With r2SCAN, we obtain for W₃Al₈ (#12) a magnetization M of 0.0 μB/atom.
Calculations on BaB₂Se₆ (#64) with r2SCAN yield a magnetization M of 0.0 μB/atom.
With r2SCAN, we obtain for ordered Mg₀.₅Hg₀.₅Se (#31) a magnetization M of 0.0 μB/atom.
Calculations on Mn₃FeCo₄ (#123) with r2SCAN yield a magnetization M of 2.1 μB/atom.
With r2SCAN, we obtain for NbCoAs (#62) a magnetization M of 0.3 μB/atom.
With r2SCAN+rVV10, we obtain for CaCd₇Te₈ (#216) a magnetization M of 0.0 μB/atom.
Calculations on HfV₃O₉ (#9) with r2SCAN+U yield a magnetization M of 0.0 μB/atom.
With r2SCAN+rVV10, we obtain for TaRhGa (#189) a magnetization M of 0.0 μB/atom.
With r2SCAN, we obtain for Pu2Cu17 (R-3m) (remark: the magnetic order is undecided) a magnetization M of 0.6 μB/atom.
With r2SCAN, we obtain for MgMn₂SnO₆ (#146) a magnetization M of 0.8 μB/atom.
With r2SCAN, we obtain for Hf₂PdSb₃ (#115) a magnetization M of 0.0 μB/atom.
Calculations on PbY₂Te₄ (#62) with HSE06 yield a magnetization M of 0.0 μB/atom.
With r2SCAN, we obtain for PtAg3 (Pmmm) a magnetization M of 0.0 μB/atom.
Calculations on Cs₂Ag₂F₅ (#123) with r2SCAN+rVV10 (remark: the magnetic order is undecided) yield a magnetization M of 0.0 μB/atom.
With PBEsol, we obtain for VSb₃O₇ (#2) a magnetization M of 0.0 μB/atom.
With r2SCAN, we obtain for LiCo₂S₄ (#227) a magnetization M of 0.0 μB/atom.
Calculations on In₅P₃Te₃ (#8) with r2SCANh yield a magnetization M of 0.0 μB/atom.
With r2SCAN+rVV10, we obtain for BaHgS2 (Pmc21) a magnetization M of 0.0 μB/atom.
With r2SCAN, we obtain for spinel cadmium thioaluminate a magnetization M of 0.0 μB/atom.
Calculations on CuHg2AlSe4 (I-4) with r2SCAN+rVV10 yield a magnetization M of 0.0 μB/atom.
With r2SCAN+rVV10, we obtain for Th₇Te₁₂ (#174) (remark: the magnetic order is undecided) a magnetization M of 0.0 μB/atom.
Calculations on Ca₆AlCr₃Si₆O₂₄ (#15) with r2SCAN+U yield a magnetization M of 0.1 μB/atom.
Calculations on Ta₄Al₃ (#191) with r2SCAN yield a magnetization M of 0.0 μB/atom.
With r2SCAN, we obtain for Zr12AgAl3 (P4/mmm) a magnetization M of 0.0 μB/atom.